{"formula": "GaN(0001) with 3 Cl per 4 outermost Ga atoms", "case": "ligand transfer Cl* + HCOOH → HCOO* + HCl, which hands HCOO to a top Ga atom (originally bonded to 3 N and 2 Cl), 1.05 nm² slab cell", "xc": "ωB97M-V//r2SCAN+rVV10", "remark": "r2SCAN+rVV10 missed its lab check on barriers; a higher saddle may lie on the way; the polar slab has an unscreened field", "reaction barrier with respect to the adsorbed reactant [eV]": 1.41, "ΔETS (relative to the separated reactants) [eV]": 0.54}